Simulation summary

| formula | space group | case | method | d(In–P) of the most stretched bond at tensile strain ε = 0% [Å] | d(In–P) of the most stretched bond at tensile strain ε = 1% [Å] | d(In–P) of the most stretched bond at tensile strain ε = 2.5% [Å] | d(In–P) of the most stretched bond at tensile strain ε = 5% [Å] | d(In–P) of the most stretched bond at tensile strain ε = 7.5% [Å] | d(In–P) of the most stretched bond at tensile strain ε = 10% [Å] |
|---|---|---|---|---|---|---|---|---|---|
| InP | F-43m | ordered alloy with Sc on 1 of 8 In sites, F-43m In7ScP8 cell, zero net charge, [111] tensile loading, transverse and shear stresses relaxed | r²SCAN | 2.564 | 2.576 | 2.597 | 2.636 | 2.684 | 2.740 |